DFT results

r2SCAN+rVV10 run on tetragonal CuInTiS4 in P4122 finished: density = 4.39 g/cc, ΔE vs. competing phases = 9 meV per atom, cohesive energy per atom = 4.43 eV atom⁻¹